DFT results

Cr2Al [I4/mcm] was studied in PBEsol, where its average DOS within approximately ±0.2 eV of the Fermi level equals 1.123 states/eV per atom.
Within r²SCAN, In4NPAs2 [P3m1, No. 156] (at p = 2 GPa) is found to have an average DOS within approximately ±0.2 eV of the Fermi level of 0.075 states/eV per atom.
Within LDA, NiAs-type VS [P63/mmc] (at 10 GPa) is found to have an average DOS within approximately ±0.2 eV of the Fermi level of 0.693 states/eV per atom and a ⟨v_F⟩ of 3.856 10⁵ m/s.
Pd4Au5 [C2/m] was studied in SCAN, where its average DOS within approximately ±0.2 eV of the Fermi level equals 0.518 states/eV per atom.
Within PBEsol, Pd5Sn2 [P4/mmm, No. 123] is found to have an average DOS within approximately ±0.2 eV of the Fermi level of 0.178 states/eV per atom, a VRH shear modulus G of 57.15 GPa, an E_Hill of 153.0 GPa, a stiffness matrix element C11 of 209.9 GPa, a stiffness matrix element C12 of 127.1 GPa and a stiffness matrix element C13 of 137.3 GPa.
CoIrAl [F-43m, No. 216] was studied in PBEsol, where its average DOS within approximately ±0.2 eV of the Fermi level equals 0.718 states/eV per atom, its ⟨v_F⟩ equals 3.417 10⁵ m/s, its spin polarisation near the Fermi level equals -63.98 % and its largest atomic spin magnetic moment equals 1.763 Bohr magnetons.
Within WC, TiPtSi2 [Pmmm, No. 47] is found to have an average DOS within approximately ±0.2 eV of the Fermi level of 0.545 states/eV per atom and a ⟨v_F⟩ of 4.470 10⁵ m/s.
Within HSE06, Tl2WBr6 [Fm-3m, No. 225] is found to have an average DOS within approximately ±0.2 eV of the Fermi level of 1.057 states/eV per atom.